Calculated properties

Formula  Space group  System  Method  Computed band gap [eV]
InGa$_{2}$AlP$_{2}$N$_{2}$  Pmm2  -  HSE06 hybrid DFT  0.00
CaPbF$_{6}$ (calcium hexafluoroplumbate)  R-3  -  TPSS  2.77
CaLaAuCu  P3m1  lattice parameters set to CaLaIrCu values  vdW-DF-C09  0.00
CuC$_{2}$N$_{3}$ (copper(I) dicyanamide)  Cmcm  under biaxial strain of +2% in the (010) plane  HSE06+D3  3.86
CsKPdCl$_{4}$  Pmmm  under biaxial strain of +3% in the (001) plane  LAK  2.02
Zn2PbO4  Fd-3m  -  HSE12  1.63
Zr$_{2}$Ta$_{3}$Nb$_{3}$O$_{12}$  P1  -  HSE06 hybrid DFT  1.89
SrZn$_{2}$AgGa  I4mm  lattice parameters set to SrZn$_{2}$InGa values  HSEsol  0.00